Computed values

With HSE06+D3(BJ), we obtain for S-site Cl (site 3 of 3) in trigonal HfSn3S3Se5 in P3m1 (1 in 9) a calculated width of the largest electronic gap close to EF of 0.656 eV and a calculated HOMO-LUMO gap of 0.000 eV.